DFT results

formula & space group & theory & remark & result \\
\hline
tetragonal ordered In$_{0.25}$Ga$_{0.25}$Al$_{0.5}$Sb & No. 115 & DFT-PBEsol & without LO-TO splitting & highest phonon wavenumber at q = 0 (without LO–TO splitting) 323 cm^-1 \\
tetragonal Na$_{2}$HgSiS$_{4}$ & No. 121 & MACE-MPA-0 (machine-learned potential) & - & volume 25.3 Å3/atom \\
tetragonal ordered Rb$_{2}$S$_{0.5}$Se$_{0.5}$ & No. 123 & DFT-HSE06 & - & m$_{e}$* 0.34 m_0 \\
tetragonal ordered Hf$_{0.5}$Ti$_{0.5}$Pd$_{3}$Zn$_{2}$ & No. 139 & DFT-PBEsol & doubtful: the cell and its end members may not have kept one structure & excess enthalpy over a mechanical mixture of P4/mmm TiPd$_{3}$Zn$_{2}$ and P4/mmm HfPd$_{3}$Zn$_{2}$ -2.228 meV atom⁻¹ \\